First-principles data

| compound | space group | system | functional | remark | result |
|---|---|---|---|---|---|
| rhombohedral Cu6Sn | R-3m | - | r2SCAN meta-GGA | - | atomic volume 13 Å³ per atom |
| tetragonal HgMn6Te7 | I-4m2 | - | MS1 | - | largest on-site spin moment 4.500 Bohr magnetons |
| monoclinic CsK2Ag3C6 | C2/m | - | MACE-MPA-0 (machine-learned potential) | - | ΔH_f 0.3 eV per atom |
| rhombohedral Sr3V2O8 (strontium orthovanadate) | R-3m | (0001) in-plane biaxial strain of +3% | DFT (PBEsol) | doubtful | hole conductivity effective mass (directional harmonic mean) 2.191 m_0 |
| V2Cr3 | I4/mmm | -1% biaxial strain in the (001) plane | DFT (PBEsol) | - | atomic volume 12 Å³ per atom |
| Ba3TiO5 | P-43m | - | DD-RSH-CAM | - | calculated E_g^dir 4.817 eV |
| orthorhombic La2GaAl4Si | Amm2 | - | optB86b-vdW | - | atomic volume 21 Å³ per atom |
| HgPbF6 | R-3 | - | r2SCAN meta-GGA | - | ρ 6.773 g/cc; ⟨d_NN⟩ 2.107 Å; a-axis length 5.296 Å; c 15.80 Å; mean bond length between the Pb site and its 6 nearest neighbours 2.081 Å |
| orthorhombic GaBN2 | Aem2 | at 4 GPa | r2SCAN+rVV10 | doubtful | hole conductivity effective mass (directional harmonic mean) 1.000 m_0 |
| orthorhombic Mo2As2P | Imm2 | Imm2 configuration, 30% heteroatomic pairs | optB88-vdW | - | density of states N(E) averaged over approximately E_F ± 0.4 eV 0.272 states/eV per atom |
| monoclinic CaMg5InGa | C2/c | - | r2SCAN meta-GGA | doubtful: the k-mesh, or the interpolation on it, may be too coarse | bulk modulus B_0 39 GPa |
| rhombohedral Ca4CdSn2 | R-3m | at 2 GPa | PET-MAD-S 1.6 (machine-learned potential) | - | atomic volume 30 Å³ per atom |